crystal  system  method  remark  calculated slab band gap before the recoil [eV]
Si0.5Ge0.5(100)-(2×1), with one H on each dimer atom, then modified (H replaced by Cl: 4.9 per nm²)  recoil ejection of Cl from the surface, kick along the outward normal to the Cl atom, which has 1 Cl-Ge bond to the surface and is outermost, 1.22 nm² cell at 0 K  DFT (r2SCAN)  on a coarse k-mesh that may miss the band edges  1.53
hydroxylated monoclinic HfO2(-111), with 2.3 terminal OH and 2.3 bridging OH per nm²  recoil ejection of H from the surface, kick along the outward normal to the H atom, which has 1 H-O bond to the surface and is outermost, 1.31 nm² cell at 0 K  DFT (r2SCAN)  on a coarse k-mesh that may miss the band edges  4.91